Simulation summary

rev-vdW-DF2 gives adsorbed H atom on Si-precovered Ru(0001), Si precoverage 12.6 × 10¹⁴ cm⁻² (slab area 1.59 × 10⁻¹⁴ cm² per cell) (remark: an adsorbed state may be short-lived; the layer has a lower arrangement that the search missed; the search may have missed a lower arrangement of the layer) a net Bader charge of the adsorbate of -0.63 e, an adsorption-induced work function shift Δφ of -0.03 eV and a highest harmonic vibrational frequency of the adsorbate of 2077 cm⁻¹.
r²SCAN+rVV10 gives octafluorocyclobutane adsorbed on fluorinated monoclinic ZrO2(-111), with 18.0 F per nm² (coverage 0.75 per nm², intact) (remark: the surface is metastable, as it has a lower form) a net Bader charge of the adsorbate of 0.00 e and a vacuum-level change caused by the adsorbate of -0.19 eV.
rev-vdW-DF2 predicts that the C(CH2O)CHCHCHCH ring adsorbed on Ir(100) has a net Bader charge of the adsorbate of -0.60 e, a work function shift on adsorption at 1 adsorbate per 1.19 nm² of -1.11 eV and a highest harmonic vibrational frequency of the adsorbate of 3057 cm⁻¹.
rev-vdW-DF2 predicts that AlH(CH3)2 adsorbed on Al/Ir-terminated IrAl(110) precovered with 2.9 PF3 per nm² (1.02 nm² cell) (remark: a bond is so stretched that an adsorbate may be little more than its pieces) has a net Bader charge of the adsorbate of 0.49 e, an adsorption-induced work function shift Δφ of -0.06 eV and a highest harmonic vibrational frequency of the adsorbate of 3027 cm⁻¹.
rev-vdW-DF2 gives atomic N adsorbed on Mo(110) precovered with 2.3 acac per nm² (1.75 nm² cell, acac: acetylacetonate) (remark: the layer has a lower arrangement that the search missed) a net Bader charge of the adsorbate of -1.23 e, an adsorption-induced work function shift Δφ of -0.02 eV and a highest harmonic vibrational frequency of the adsorbate of 535 cm⁻¹.
r²SCAN+rVV10 gives MeOH adsorbed on bare amorphous Al2O3 (molecularly adsorbed at 0.90 per nm²) (remark: one small patch, and a learned potential made the glass; at best metastable, as a reacted form is lower in r2SCAN+rVV10) a net Bader charge of the adsorbate of 0.00 e and a vacuum-level change caused by the adsorbate of -0.95 eV.
rev-vdW-DF2 predicts that SiHCl3_ad on the NiSi(111) facet terminated by both Ni and Si and already bearing CO at a surface density of 8.6 nm⁻² (slab area 1.16 × 10⁻¹⁴ cm² per cell) (remark: the surface itself rearranges) has a net Bader charge of the adsorbate of 0.02 e, an adsorption-induced work function shift Δφ of -0.25 eV and a highest harmonic vibrational frequency of the adsorbate of 2240 cm⁻¹.
rev-vdW-DF2 gives SiH3CH3 adsorbed on Si-terminated MnP-type RhSi(011) (axes b < a < c) precovered with 4.4 PF3 per nm² (1.58 nm² cell) a net Bader charge of the adsorbate of 0.03 e, an adsorption-induced work function shift Δφ of -0.10 eV and a highest harmonic vibrational frequency of the adsorbate of 3031 cm⁻¹.
rev-vdW-DF2 gives the C(CH3)(O)CHCHCHCH ring adsorbed on Rh(100) a net Bader charge of the adsorbate of -0.56 e, a work function shift on adsorption at 1 adsorbate per 1.16 nm² of -0.82 eV and a highest harmonic vibrational frequency of the adsorbate of 3063 cm⁻¹.
rev-vdW-DF2 predicts that IrF6 adsorbed on Si-terminated IrSi(011) (axes b < a < c) precovered with 7.6 CH3 per nm² (slab area 1.57 × 10⁻¹⁴ cm² per cell) (remark: the layer rearranges into a higher form than its reference, and a lower one may exist) has a net Bader charge of the adsorbate of -2.07 e, an adsorption-induced work function shift Δφ of 1.33 eV and a highest harmonic vibrational frequency of the adsorbate of 611 cm⁻¹.
rev-vdW-DF2 predicts that adsorbed Zr(CH3O)(CH3) on ZrSi2(021) (axes c < a < b) with Si termination has a net Bader charge of the adsorbate of 0.61 e, a work function shift on adsorption at 1 adsorbate per 0.92 nm² of -0.76 eV and a highest harmonic vibrational frequency of the adsorbate of 2980 cm⁻¹.
r²SCAN+rVV10 predicts that Pt(MeCp)Me3 adsorbed on bare GaAs(110) (molecularly adsorbed at 0.74 per nm²) (remark: partly dissociated, with a bond stretched by over 18%) has a net Bader charge of the adsorbate of -0.11 e and a vacuum-level change caused by the adsorbate of -0.60 eV.
rev-vdW-DF2 predicts that Ni(PF3)4_ad on the NiAl(110) facet terminated by both Al and Ni and already bearing CH3 at a surface density of 7.3 nm⁻² (slab area 1.64 × 10⁻¹⁴ cm² per cell) has a net Bader charge of the adsorbate of -0.06 e, an adsorption-induced work function shift Δφ of -0.05 eV and a highest harmonic vibrational frequency of the adsorbate of 897 cm⁻¹.
r²SCAN+rVV10 predicts that Cl2 on fluorinated TiO2(101) (anatase) carrying 5.2 terminal F and 5.2 bridging F per square nanometre (molecularly adsorbed at 0.86 per nm²) has a net Bader charge of the adsorbate of 0.02 e and a vacuum-level change caused by the adsorbate of -0.03 eV.
rev-vdW-DF2 gives cyclo[CCHCH2CH2CHCHCHCH] adsorbed on the mixed Al/Cu termination of θ-CuAl2(101) a net Bader charge of the adsorbate of -1.74 e, a work function shift on adsorption at 1 adsorbate per 1.41 nm² of -0.34 eV and a highest harmonic vibrational frequency of the adsorbate of 3030 cm⁻¹.
r²SCAN+rVV10 gives CO2 on clean β-Si3N4(0001) (molecularly adsorbed at 0.67 per nm²) (remark: the surface is metastable, as it has a lower form) a net Bader charge of the adsorbate of -0.62 e and a vacuum-level change caused by the adsorbate of -0.01 eV.
rev-vdW-DF2 gives SiH3N(CH3)2 adsorbed on the N(CH3)2-precovered Si-terminated NiSi2(111) surface (3.5 N(CH3)2/nm²) (slab area 1.15 × 10⁻¹⁴ cm² per cell) a net Bader charge of the adsorbate of -0.02 e, an adsorption-induced work function shift Δφ of 0.18 eV and a highest harmonic vibrational frequency of the adsorbate of 2987 cm⁻¹.
rev-vdW-DF2 gives TaCl4 adsorbed on I-precovered (4.3 nm⁻²) Al-terminated Al3Ta(110) (slab area 1.4 × 10⁻¹⁴ cm² per cell) (remark: the layer rearranges into a higher form than its reference, and a lower one may exist; an adsorbed state may be short-lived) a net Bader charge of the adsorbate of -1.35 e, an adsorption-induced work function shift Δφ of -0.03 eV and a highest harmonic vibrational frequency of the adsorbate of 336 cm⁻¹.
rev-vdW-DF2 predicts that Sc(Me-amd)Cp2 adsorbed on Al/Sc-terminated Al3Sc(111) precovered with 2.0 Me-amd per nm² (2.03 nm² cell, Me-amd: N,N'-dimethylacetamidinate) has a net Bader charge of the adsorbate of -0.04 e, an adsorption-induced work function shift Δφ of -0.31 eV and a highest harmonic vibrational frequency of the adsorbate of 3144 cm⁻¹.
rev-vdW-DF2 gives I/CoSi2(111) (adatom, Si-terminated surface, preadsorbed CH2CHCH2 at 6.3 nm⁻²) (slab area 1.12 × 10⁻¹⁴ cm² per cell) (remark: the surface itself rearranges; the layer rearranges into a higher form than its reference, and a lower one may exist; the search may have missed a lower arrangement of the layer) a net Bader charge of the adsorbate of -0.41 e, an adsorption-induced work function shift Δφ of 0.30 eV and a highest harmonic vibrational frequency of the adsorbate of 117 cm⁻¹.
rev-vdW-DF2 gives Cu(dmap) adsorbed on Al/Cu-terminated η2-CuAl(001) (axes b < c < a) (dmap: 1-dimethylamino-2-propoxide) a net Bader charge of the adsorbate of -0.81 e, a work function shift on adsorption at 1 adsorbate per 1.23 nm² of -0.98 eV and a highest harmonic vibrational frequency of the adsorbate of 3035 cm⁻¹.
r²SCAN+rVV10 predicts that HNMe2 adsorbed on 4H-SiC(000-1), with one H on each top C atom (molecularly adsorbed at 1.02 per nm²) has a net Bader charge of the adsorbate of -0.01 e and a vacuum-level change caused by the adsorbate of 0.23 eV.
rev-vdW-DF2 predicts that Hf(CH3O)(MeCp) adsorbed on Hf/N-terminated HfN(100) has a net Bader charge of the adsorbate of -0.19 e, a work function shift on adsorption at 1 adsorbate per 1.03 nm² of -0.06 eV and a highest harmonic vibrational frequency of the adsorbate of 3144 cm⁻¹.
r²SCAN+rVV10 gives ClF3 adsorbed on Si(110), with one H on each top Si atom (coverage 0.80 per nm², intact) (remark: at best metastable, as a reacted form is lower in r2SCAN+rVV10) a net Bader charge of the adsorbate of -0.22 e and a vacuum-level change caused by the adsorbate of 0.59 eV.
r²SCAN+rVV10 predicts that RuCp2 adsorbed on α-cristobalite SiO2(101) with 4.9 Si-H per nm² (coverage 0.61 per nm², intact) has a net Bader charge of the adsorbate of 0.00 e and a vacuum-level change caused by the adsorbate of -0.06 eV.
rev-vdW-DF2 gives MoH2Cp2 adsorbed on Si-terminated tetragonal MoSi2(112) precovered with 3.6 N(CH3)2 per nm² (slab area 1.65 × 10⁻¹⁴ cm² per cell) a net Bader charge of the adsorbate of 0.03 e, an adsorption-induced work function shift Δφ of -0.56 eV and a highest harmonic vibrational frequency of the adsorbate of 3170 cm⁻¹.
rev-vdW-DF2 predicts that adsorbed SiH2CH3 on CoSi(100) (mixed Co/Si termination, Cl precoverage 8.5 nm⁻²) (slab area 1.17 × 10⁻¹⁴ cm² per cell) (remark: the surface itself rearranges; the layer rearranges into a higher form than its reference, and a lower one may exist) has a net Bader charge of the adsorbate of 0.23 e, an adsorption-induced work function shift Δφ of -0.23 eV and a highest harmonic vibrational frequency of the adsorbate of 3088 cm⁻¹.
rev-vdW-DF2 gives CH2C(CH2)NC adsorbed on Ni-terminated δ-Ni2Si(100) (axes b < a < c) precovered with 7.6 Si per nm² (slab area 1.05 × 10⁻¹⁴ cm² per cell) a net Bader charge of the adsorbate of -1.60 e, an adsorption-induced work function shift Δφ of -0.62 eV and a highest harmonic vibrational frequency of the adsorbate of 3059 cm⁻¹.
rev-vdW-DF2 gives Al(C2H5)F adsorbed on Al-terminated D023-ZrAl3(110) a net Bader charge of the adsorbate of -0.55 e, a work function shift on adsorption at 1 adsorbate per 1.47 nm² of 0.03 eV and a highest harmonic vibrational frequency of the adsorbate of 2976 cm⁻¹.
r²SCAN+rVV10 gives PH3 adsorbed on fluorinated bixbyite In2O3(111), with 10.1 F per nm² (coverage 0.56 per nm², intact) (remark: electrons probably enter the slab's conduction band, so it's sensitive to the cell and method; a lower structure may have been missed; one of several forms of this termination) a net Bader charge of the adsorbate of 1.58 e and a vacuum-level change caused by the adsorbate of -1.45 eV.
rev-vdW-DF2 predicts that adsorbed NH on Al-terminated Ni2Al3(10-11) has a net Bader charge of the adsorbate of -1.68 e, a work function shift on adsorption at 1 adsorbate per 1.21 nm² of -0.19 eV and a highest harmonic vibrational frequency of the adsorbate of 3365 cm⁻¹.
r²SCAN+rVV10 gives GeH4 on hydroxylated β-phase Ga2O3(010), 5.8 terminal and 5.8 bridging OH per nm² (molecularly adsorbed at 0.73 per nm²) a net Bader charge of the adsorbate of 0.03 e and a vacuum-level change caused by the adsorbate of -0.08 eV.